CH3CH2I* dissociation to C2H5* + I* on N(CH3)2/Mo(110) with 4.5 N(CH3)2 species/nm², slab cell with a surface area of 1.12 nm² | harmonic transition-state theory on optB88-vdW//rev-vdW-DF2 (remark: the same calculation in rev-vdW-DF2 missed its lab check on clean surfaces' barriers; the layer rearranges into a higher form than its reference, and a lower one may exist; the barrier may be too low, as DFT didn't follow the whole path; any barrier to entering the layer is left out) | base-10 logarithm of the reaction probability per incident gas molecule at 300 °C, if not blocked by the layer: 0.0
reaction Rh(Me-amd)(CO)2* → Rh(Me-amd)(CO)* + CO* on Rh(111) precovered with 7.6 CO per nm², 1.57 nm² cell, Me-amd: N,N'-dimethylacetamidinate | harmonic transition-state theory on optB88-vdW//rev-vdW-DF2 (remark: the same calculation in rev-vdW-DF2 missed its lab check on clean surfaces' barriers; any barrier to entering the layer is left out; may be too fast, as any rise to the separated fragments isn't counted) | base-10 logarithm of the reaction probability per incident gas molecule at 300 °C, if not blocked by the layer: 0.0
reaction Ru(cod)(CO)3* → Ru(cod)(CO)2* + CO* on Ru(0001) precovered with 1.3 cod per nm², 1.59 nm² cell, cod: 1,5-cyclooctadiene | harmonic transition-state theory on r2SCAN+rVV10//rev-vdW-DF2 (remark: the same calculation in rev-vdW-DF2 missed its lab check on clean surfaces' barriers; no saddle, as the path falls straight to the products; may be too fast, as any rise to the separated fragments isn't counted) | base-10 logarithm of the reaction probability per incident gas molecule at 300 °C, if not blocked by the layer: 0.0
reaction Ir(MeCp)(cod)* → Ir(cyclo[CCH2CH2CHCHCH2CH2CH])(MeCp)* + H* on Ir(211) precovered with 7.7 O per nm², 1.82 nm² cell, cod: 1,5-cyclooctadiene | harmonic transition-state theory on rev-vdW-DF2 (remark: this method missed its lab check on clean surfaces' barriers; may be too fast, as any rise to the separated fragments isn't counted) | base-10 logarithm of the reaction probability per incident gas molecule at 300 °C, if not blocked by the layer: -5.0